| Compound | Space group | System | Theory | Remark | Result |
|---|---|---|---|---|---|
| Li2InGaTe4 | I-42m | - | DFT (PBEsol) | - | lowest ω_opt(Γ) (< 0 if imaginary) 44.56 cm-1 |
| BeCN2 | I-4m2 | at 2.5 GPa | PET-OMat-S (machine-learned potential) | - | average volume per atom 9.4 Å³ per atom |
| Al4ZnGa | P4/mmm | - | HSE12+SOC | - | average volume per atom 16.2 Å³ per atom |
| ScPtF6 | P-1 | - | HSE06 hybrid DFT | - | E_f -2.60 eV per atom |
| AuNiSn | P4/nmm | at the lattice parameters of CuNiSn | DFT (PBEsol) | - | out-of-plane (c-axis) ρλ product 8.443 10⁻¹⁶ Ω m² |
| CaCu4In | F-43m | - | rSCAN | - | average DOS within approximately ±0.2 eV of the Fermi level 0.444 states/eV per atom |
| ordered Hg0.4Zn0.6Se0.8Te0.2 | R3m | -0.5% equibiaxial strain in (0001) | HSE06 hybrid DFT | - | average volume per atom 26.6 Å³ per atom |
| Ta2GaC | R3m | - | PET-MAD-S 1.6 (machine-learned potential) | - | average volume per atom 14.1 Å³ per atom |
| Be4Te3O | P-43m | - | r2SCAN+D3(BJ) | doubtful: it includes the strain energy of another functional's geometry | E_f -0.65 eV per atom |
| CaAsH | P21/m | - | HSE06 hybrid DFT | - | density 3.348 g/cm³; avg. NN distance r_NN 1.894 Å; length of lattice vector a 4.160 Å; b 4.546 Å; lattice parameter c 6.142 Å; lattice parameter β (conventional cell) 97.83 deg |
| NaTlS2 | P-6m2 | - | DFT-LDA | doubtful: it includes the strain energy of another functional's geometry | E_f -0.56 eV per atom |
| Sr2Zn2In2Al3Ga | C2 | - | HSE06 hybrid DFT | - | E_f -0.31 eV per atom |